| Crystal | Symmetry | Functional | Remark | E_rel (reference: Cm ordering, 60% unlike pairs) [meV/atom] |
|---|---|---|---|---|
| Rb₂GeBr₃Cl₂I | P1 | HSE | doubtful: it includes the strain energy of another functional's geometry | 4.833 |